Calculated properties

Compound; Symmetry; Case; Method; Remark; Result
a-SiO2 slab with 4.1 surface OH per nm²; -; "reaction [C2H3O2]* + Ru(chd)(CO)3 → [C2H3O2]Ru(chd)(CO)2* + CO (Ru(chd)(CO)3 = tricarbonyl(1,3-cyclohexadiene)ruthenium) at a full inhibitor layer of acetic acid (bound by AcOH + OH* → C2H3O2* + H2O; 3.4 per nm²), 1.45 nm² cell"; rev-vdW-DF2//r2SCAN+rVV10; "not checked against measurements; from a constrained structure, not a true saddle; one patch of a glass that a learned potential made; the slab has a lower form"; "TS energy relative to separated reactants 1.13 eV; transition-state energy relative to the adsorbed state 1.76 eV"
Ti-doped wurtzite ZnO with Ti on 2.08% of cation sites and charge-compensating vacancies on 2.08% of cation sites; -; stress-free, one quasi-random Zn46TiO48 cell, uniform polarization reversal through the layered hexagonal structure; r2SCAN meta-GGA; "the same calculation in r2SCAN+rVV10 missed its lab check; real films switch at far lower fields"; "intrinsic E_c from the steepest slope of the path (forward) 16.5 MV/cm; homogeneous-switching coercive field from the path's steepest slope, backward 16.4 MV/cm"
Cl loss from cyclo[C(CH2CH3)(SiCl)CHCHCHCH]* to the surface, giving cyclo[C(CH2CH3)(Si)CHCHCHCH]* + Cl*, on Ni/Si-terminated NiSi(111); -; -; r2SCAN+rVV10//rev-vdW-DF2; "not checked against measurements; the surface itself rearranges"; ΔE_rxn (species adsorbed separately) -0.63 eV
planar-constrained hexagonal h-AlN with 25% of the cations replaced by Sc; -; clamped to the wurtzite phase's (0001) plane at -1% biaxial strain, one quasi-random Al36Sc12N48 cell; DFT-LDA; not checked against measurements; "lattice parameter a 3.171 angstrom; unit-cell parameter c 4.439 angstrom"
isolated Au atom on substrate-free 1T-TiS2 single layer with a cross-layer S vacancy pair on nearest-neighbour top and bottom sites; -; where it lands; r2SCAN+rVV10; -; "Bader charge of Au -0.49 e; Au magnetic moment (Hirshfeld) 0.01 μ_B; net spin magnetization 3 μ_B; minimum Au–Ti separation 2.66 angstrom"
homogeneous gas reaction in which SiHCl3 and AlH(CH3)2 swap ligands to yield SiH2Cl2 and Al(CH3)2Cl; -; -; transition-state theory with Eckart tunneling on ωB97M-V//ωB97X-D3(BJ); "not checked against measurements; overstated, as the saddle lies below the reactants"; "base-10 logarithm of the limiting high-pressure rate constant k_∞ in cm³ molecule⁻¹ s⁻¹ at 100 °C -15.5; base-10 logarithm of the limiting high-pressure rate constant k_∞ in cm³ molecule⁻¹ s⁻¹ at 200 °C -15.4; base-10 logarithm of the limiting high-pressure rate constant k_∞ in cm³ molecule⁻¹ s⁻¹ at 300 °C -15.3; base-10 logarithm of the limiting high-pressure rate constant k_∞ in cm³ molecule⁻¹ s⁻¹ at 400 °C -15.2"
amorphous In-Zn oxide (In:Zn = 1:1); -; "In atom (with a share of the trapped electrons; neighbours O at 2.17, 2.20, 2.21, 2.21 and 2.37 Å; nearest metal In at 2.87 Å; 4.89 Å from the defect) at interstitial H (charge -1; as a hydroxyl; nearest metals Zn at 2.5 Å, Zn at 2.6 Å, Zn at 2.7 Å, In at 2.8 Å and Zn at 3.0 Å)"; HSE06 ΔSCF on r2SCAN geometries; "not checked against measurements; a learned potential made the glass; it may ionize in a larger cell; metals trap two of the electrons, and in HSE06 such forms are almost never as stable as charge +1; includes a lasting rearrangement of the glass; without the cell's charged background, about 0.2 eV higher per unit of positive charge"; XPS chemical shift ΔE_b of the In 3d level relative to its mean in the defect-free film -0.92 eV
beta-trisilicon tetranitride; P63/m; interstitial C atom, charge +1, spin 1/2, about C1 symmetry, nucleus: Si with 3 N at 1.71 to 1.74 Å and 1 C at 1.82 Å, 1.82 Å from the atom with the most spin; r2SCAN on HSE06 geometries; -; site spin magnetisation (Voronoi-cell integration) 0.005 electrons
InGaZnO4 (indium gallium zinc oxide); P2/m; substitutional Tc on the Ga site, with its cations ordered, net spin 2 μB at charge +2 and 3 μB at charge +1; HISS; "a lower electronic state was found; such values missed their lab check"; "structural relaxation energy of the q = +2 state from the atomic positions of the q = +1 state 1.48 eV; Huang-Rhys parameter for charge state +2, from the relaxed geometry of charge state +1 37; effective phonon energy ħΩ in charge state +2, along the +2/+1 configuration coordinate 36 meV; structural relaxation energy of the q = +1 state from the atomic positions of the q = +2 state 1.57 eV; Huang-Rhys parameter for charge state +1, from the relaxed geometry of charge state +2 40; effective phonon energy ħΩ in charge state +1, along the +2/+1 configuration coordinate 36 meV"
baddeleyite-type hafnium(IV) oxide; -; interstitial F atom, net spin 2 μB at charge +1 and 1 μB at charge 0, in a metastable form at charge 0; HISS; "the same atoms are lower as another defect; such values missed their lab check"; vertical emission energy for radiative electron capture at charge state +1 3.74 eV
non-crystalline In-Ga oxide of metal composition In:Ga = 1:2; -; "O atom (bonded to 1 In and 2 Ga; 3.02 Å from the defect) at interstitial H (charge -1; as H on metal; nearest metals Ga at 1.5 Å, Ga at 2.2 Å, Ga at 2.8 Å, Ga at 3.1 Å and Ga at 3.7 Å)"; r2SCAN meta-GGA; "such values missed their lab check; a learned potential made the glass; usually not the lowest form at this charge; includes a lasting rearrangement of the glass"; "¹⁷O C_Q 3.85 MHz; EFG asymmetry parameter η 0.78"
α-Al2O3; R-3c; Cl on O's site next to interstitial O, charge +1, atom: Al with 5 O at 1.76 to 2.04 Å and 1 Cl at 2.30 Å, 2.3 Å from the defect; r2SCAN ΔSCF; such values missed their lab check, which had only other elements; "Al 2p XPS chemical shift relative to the defect-free host 0.75 eV; Al 2p BE shift due to initial-state effects, relative to the perfect lattice 0.82 eV; ΔE_B(Al 2p) due to final-state effects (vs. the pristine host) -0.07 eV"
gas-phase reaction Ge(NMe2)4 + NH3 → Ge(NH2)(NMe2)3 + HNMe2; -; -; r2SCAN-D4//PBE0-D3(BJ); not checked against measurements; enthalpy of reaction at 298 K 2.7 kJ mol⁻¹
wurtzite ZnO; P63mc; vacancy of Zn, charge +1, spin 3/2, about C3v symmetry, nucleus: O with 3 Zn at 1.91 Å, 3.41 Å from the atom with the most spin; HSE06 hybrid DFT; -; "¹⁷O isotropic hyperfine coupling constant -6.78 MHz; ¹⁷O anisotropic hfi parameter (A∥ − a)/2 -5.59 MHz; oxygen-17 quadrupole coupling constant (QCC) 1.07 MHz; EFG asymmetry parameter η 0.00; site spin magnetisation (Voronoi-cell integration) 0.116 electrons; atomic s spin population ρ_s (PAW sphere) 0.003 electrons"
amorphous oxide with a metal composition of In:Ga:Zn = 1:1:2; -; "O atom (bonded to 2 In and 1 Ga; 3.75 Å from the defect) at an O vacancy holding one H (charge -1; as H on metal; the missing O was bonded to 2 In and 2 Zn; nearest metals In at 1.7 Å, Zn at 1.9 Å, Zn at 2.0 Å, Zn at 2.6 Å and Zn at 3.3 Å)"; HSE06 on r2SCAN geometries; "such values missed their lab check; a learned potential made the glass; it may ionize in a larger cell; metals trap two of the electrons, and in HSE06 such forms are almost never as stable as charge +1; includes a lasting rearrangement of the glass"; ¹⁷O C_Q 3.83 MHz
gas-phase reaction TaF4(NiPr2) → TaF4 + NiPr2; -; -; ωB97M(2)//PBE0-D3(BJ); not checked against measurements; bond dissociation energy at 298 K (as an enthalpy) 371.0 kJ mol⁻¹